Computed values

Task: estimate the GGA-PBE result for ordered NbW0.5Mo0.5 [Pmm2].
Answer: unit-cell edge length a 3.228 angstrom, b lattice parameter 4.566 angstrom, length of lattice vector c 9.168 angstrom, density ρ 11.44 g/cc, mean distance to the closest neighbouring atom 2.775 angstrom and shortest Nb–neighbor distance in the first coordination shell 2.786 angstrom

Task: estimate the PBE+D3(BJ) result for PbSiN2 [P3m1] (-1% (0001) biaxial strain).
Answer: unit-cell edge length a 3.087 angstrom, length of lattice vector c 7.124 angstrom, density ρ 7.434 g/cc, mean distance to the closest neighbouring atom 1.880 angstrom, shortest Pb–neighbor distance in the first coordination shell 2.237 angstrom and distance from Pb to its farthest first-shell neighbor 2.237 angstrom

Task: estimate the PBE+U result for V2TiLi6F18 [C2].
Answer: unit-cell edge length a 14.78 angstrom, b lattice parameter 8.794 angstrom, length of lattice vector c 4.725 angstrom and ∠(a, c) of the conventional cell 90.90 °

Task: estimate the r²SCAN result for Al3P2As [P-3m1] (+2% (0001) biaxial strain).
Answer: unit-cell edge length a 3.670 angstrom, length of lattice vector c 8.832 angstrom, density ρ 3.511 g/cc, mean distance to the closest neighbouring atom 2.558 angstrom, shortest Al–neighbor distance in the first coordination shell 2.535 angstrom and distance from Al to its farthest first-shell neighbor 2.643 angstrom

Task: estimate the GGA-PBEsol result for ordered Ta0.5Nb0.5Al3 [C2/m] (+1.2% (001) biaxial strain).
Answer: unit-cell edge length a 9.466 angstrom, b lattice parameter 11.61 angstrom, length of lattice vector c 7.624 angstrom, density ρ 5.691 g/cc, mean distance to the closest neighbouring atom 2.714 angstrom and shortest Al–neighbor distance in the first coordination shell 2.712 angstrom

Task: estimate the GGA-PBE result for pyrite-type silica (pressurized to 8 GPa).
Answer: unit-cell edge length a 4.466 angstrom, density ρ 4.481 g/cc, mean distance to the closest neighbouring atom 1.825 angstrom and shortest Si nearest-neighbor distance 1.825 angstrom
In experiments on SiO2 (hexagonal) at ambient pressure, the density is 2650 kg/m³ (298 K).

Q: What does GGA-PBE give for Cu8Au2NiTb [P6_3/mmc]?
A: The unit-cell edge length a is 4.960 angstrom and the length of lattice vector c is 16.05 angstrom.

Task: estimate the GGA-PBE result for Zr3Si3N8 [R3] (+0.8% [0001] uniaxial strain).
Answer: unit-cell edge length a 9.276 angstrom, length of lattice vector c 6.801 angstrom, density ρ 4.620 g/cc, mean distance to the closest neighbouring atom 1.816 angstrom, shortest N–neighbor distance in the first coordination shell 1.714 angstrom and distance from N to its farthest first-shell neighbor 1.984 angstrom